First-principles data

| Crystal | Symmetry | System | Theory | Reflectance at 633 nm by DMFT [%] | Absorption coefficient at 633 nm by DMFT [per μm] | Photon energy at which an insulator's absorption reaches 5 per μm by DMFT [eV] | Solar absorptance of an insulator's 200 nm film by DMFT [%] |
|---|---|---|---|---|---|---|---|
| NiFe2O4 | P4_122, #91 | double counting: following, bands: pbesol, kelvin: 600, wavelength: 633 | PBEsol+DMFT at 600 K with no U on the anions | 11 | 0.0 | 3.4 | 3 |
| Na2Ni3O5 | P-1 | double counting: following, bands: r2scan, kelvin: 600, wavelength: 633 | r²SCAN+DMFT at 600 K with a U on the anions | 15 | 5.8 | 1.8 | 57.7 |